(001) PoSe3 surface (Im-3m), 8.8 Å thin film | WC | average DOS within approximately ±0.2 eV of the Fermi level: 0.681 states/eV per atom
Co2FeSiGe (Pmma) | AM05+SOC | average DOS within approximately ±0.4 eV of the Fermi level: 0.873 states/eV per atom | largest atomic spin magnetic moment: 2.020 μ_B | maximum absolute m_orb over all atomic sites: 0.044 μ_B
(010) indium niobate surface (P2/c), 11.6 Å thin film | HSE03 | calculated band gap: 4.6 eV
(110) CuNiTe surface (F-43m), 8.2 Å thin film | r²SCAN | average DOS within approximately ±0.2 eV of the Fermi level: 0.484 states/eV per atom
Al3Ga2InP6 (C2) | r²SCAN+D4 | CBM effective mass: 0.39 mₑ
Bi4ScSbTe9 (Cm), nanosheet, 2L | rVV10 (remark: doubtful) | CBM depth below vacuum: 4.9 eV
Ga3In5Te2Se6 (Cm), nanosheet, 1L | HSE06+D3 | calculated minimum direct band gap: 2.401 eV
BiSn2Zn2AsSb2 (P1) | PET-OMAD-S (machine-learned potential) | Hill shear modulus: 19.80 GPa | E_VRH: 51.91 GPa | highest Gamma-point phonon wavenumber of the calculated cell: 229.0 1/cm | ΔH_mix relative to ZnSnAsSb (Cc) and ZnSnBiSb (Cc): 6.301 meV per atom | Poisson's ratio ν_H in the Hill approximation: 0.311 | polycrystalline longitudinal sound velocity: 3.410 km s⁻¹
AlMn2Mo, thin (110)-oriented layer, slab thickness of about 8 Å | LDA | calculated band gap: 0.0 eV
NaLi2InF6 (R3), Zn substituting for Li (site 1 of 2), 1 in 8 | GGA-PBEsol | energy of substitution: 3.8 eV
Hf3S3Se2Te (P3m1), Cl incorporated on the Te sublattice (Cl_Te), site fraction 1/4 | vdW-DF-cx (remark: doubtful: it includes the strain energy of another functional's geometry) | energy of substitution: -1.7 eV
ZnHgCd2S4 (P1), neutral Cd monovacancy (V_Cd) (site 2 of 2), 32-site supercell, all Δμ = 0 relative to the elemental phases | r²SCAN+rVV10 | E_form: 4.2 eV
Hf3Sr3HO8 (I4), distant dopant pair | r²SCAN (remark: doubtful: the cell's symmetry or starting geometry may have kept it from a lower structure) | pairwise interaction energy ΔE_int (positive = repulsive): -0.278 eV
(10-10) OsLiF6 surface (R-3), 4.6 Å thin film | GGA-PBEsol | largest atomic spin magnetic moment: 1.582 μ_B
Ru2CoNiAl4 (I4/mmm) | SevenNet-l3i5 (machine-learned potential) | compression modulus: 190 GPa
Pd4ScLa2Si3 (C222), Ga incorporated on the Si sublattice (Ga_Si) (5-fold site), site fraction 1/9 | HSE (remark: doubtful: it includes the strain energy of another functional's geometry) | energy of substitution: 0.2 eV